Calculated properties

harmonic transition-state theory on rev-vdW-DF2 run on reaction Ru(C6H6)(chd)* → Ru(cyclo[CCHCHCHCHCH])(chd)* + H* on Ru(0001) precovered with 7.5 H per nm², 1.59 nm² cell, chd: 1,3-cyclohexadiene (remark: this method missed its lab check on clean surfaces' barriers; any barrier to entering the layer is left out; may be too fast, as any rise to the separated fragments isn't counted) finished: log10 of the reaction probability per collision from the gas (300 °C, if the layer doesn't block it) = 0.0